HSE06 hybrid DFT run on MoAg (Amm2, no. 38) finished: theoretical E_gap = 0.00 eV
BLYP run on SrCa2Au (P4mm, no. 99) finished: in-plane ρλ product = 20.48 10⁻¹⁶ Ω m², ρλ along the c-axis = 20.33 10⁻¹⁶ Ω m²
PET-OMat-S (machine-learned potential) run on TaCu2 (P63/mmc, no. 194) finished: formation enthalpy = 0.23 eV per atom
HSE06 hybrid DFT run on ordered KVBr2.5Cl0.5 (Amm2, no. 38) (remark: not the ground state; without LO-TO splitting) finished: highest phonon wavenumber at q = 0 (without LO–TO splitting) = 294 1/cm
rSCAN run on Li3Au4Zn (P4/mmm, no. 123) (remark: doubtful: it includes the strain energy of another functional's geometry) finished: formation enthalpy = -0.46 eV per atom
HSE06 hybrid DFT run on YPd (Cmcm) finished: lowest zone-center optical phonon frequency (negative if imaginary) = 91.09 1/cm
r2SCAN meta-GGA run on Cd3Pt4In (I4/mmm, no. 139) (remark: without LO-TO splitting) finished: highest phonon wavenumber at q = 0 (without LO–TO splitting) = 179 1/cm
DFT-LDA run on PbGe5P6 (Cm, no. 8) finished: electronic density of states near the Fermi level (within about 0.4 eV) = 0.112 states/eV per atom